DFT results

ZnBeS2 [#31] | SG4 (remark: doubtful) | orientationally averaged effective hole mass (harmonic average) 0.713 m_e
HfZnO3 [#161] | r²SCAN | orientationally averaged effective hole mass (harmonic average) 2.720 m_e | Hill shear modulus 83.21 GPa | Young's modulus (Voigt–Reuss–Hill average) 216.9 GPa | second-order elastic constant C11 315.5 GPa | second-order elastic constant C12 146.7 GPa
KRb2Sc3Te6 [Cm] | PBEsol (remark: doubtful) | orientationally averaged effective hole mass (harmonic average) 0.309 m_e
AgIn2SbS2 [I-4m2] | TASK | orientationally averaged effective hole mass (harmonic average) 0.174 m_e
Zn2HgCdTe4 [#111] | r2SCAN+D3(BJ)+SOC | orientationally averaged effective hole mass (harmonic average) 0.125 m_e
Al2SSe2 [C2/m] | r²SCAN (remark: doubtful) | orientationally averaged effective hole mass (harmonic average) 0.650 m_e
Tl2LaAcSe2S2 [#10] | HSE12s | orientationally averaged effective hole mass (harmonic average) 0.324 m_e | Hill shear modulus 20.62 GPa | Young's modulus (Voigt–Reuss–Hill average) 52.40 GPa | maximum phonon frequency at Γ (simulation cell) 228.6 cm⁻¹ | excess enthalpy over a mechanical mixture of P2/m AcLaTl2Se4 and P2/m AcLaTl2S4 3.371 meV atom⁻¹ | Poisson's ratio ν_H in the Hill approximation 0.270
Bi2S2Se [#160] | LDA (remark: doubtful: the gap is so narrow that the bands may be inverted) | orientationally averaged effective hole mass (harmonic average) 0.308 m_e
BiNaTe2 [#160] | mTASK | orientationally averaged effective hole mass (harmonic average) 0.645 m_e
Co4S3OCl4 [#156] | r2SCAN+rVV10 (remark: doubtful) | orientationally averaged effective hole mass (harmonic average) 3.205 m_e
CTAS (Ca3Al3Si2TaO14) | BEEF-vdW (remark: doubtful) | orientationally averaged effective hole mass (harmonic average) 3.228 m_e
Zn2CdMgSe4 [#156] | r²SCAN | orientationally averaged effective hole mass (harmonic average) 0.423 m_e
Zn2Cd2MgS5 [#44] | BLYP | orientationally averaged effective hole mass (harmonic average) 0.466 m_e | Hill shear modulus 21.96 GPa | Young's modulus (Voigt–Reuss–Hill average) 57.67 GPa | Poisson's ratio ν_H in the Hill approximation 0.313 | polycrystalline longitudinal elastic wave velocity v_l 4.696 km/s
Ga4Ge2TeSe [I-4] | GLLB-SC | orientationally averaged effective hole mass (harmonic average) 0.087 m_e
Zn2HgCdS4 [#160] | PBEsol+U | orientationally averaged effective hole mass (harmonic average) 0.357 m_e
Al2Se5 [#12] | r2SCAN+rVV10 | orientationally averaged effective hole mass (harmonic average) 0.808 m_e
H4SnP2F2 [C2/m] | r2SCAN+D3(BJ) | orientationally averaged effective hole mass (harmonic average) 0.466 m_e
NiHf2S4 [#8] | r²SCAN (remark: doubtful: the gap is so narrow that the bands may be inverted) | orientationally averaged effective hole mass (harmonic average) 0.473 m_e
LiCuGa2SeS3 [P1] | r2SCAN+rVV10 | orientationally averaged effective hole mass (harmonic average) 0.636 m_e | excess enthalpy over a mechanical mixture of I-4 LiCuGa2Se4 and I-4 LiCuGa2S4 3.765 meV atom⁻¹
Pb2Cd2SeS3 [#5] | TASK | orientationally averaged effective hole mass (harmonic average) 0.395 m_e
SrCaNBr [R-3m] | r²SCAN (remark: doubtful) | orientationally averaged effective hole mass (harmonic average) 3.765 m_e
ThAg2Rb2O4 [#12] | LDA | orientationally averaged effective hole mass (harmonic average) 1.613 m_e
Ca3BSbO3 [#194] | PBEsol | orientationally averaged effective hole mass (harmonic average) 0.595 m_e | Hill shear modulus 43.56 GPa | Young's modulus (Voigt–Reuss–Hill average) 106.9 GPa | second-order elastic constant C11 147.4 GPa | second-order elastic constant C12 43.42 GPa
ZnPb2SeS2 [#15] | PBEsol (remark: doubtful) | orientationally averaged effective hole mass (harmonic average) 0.329 m_e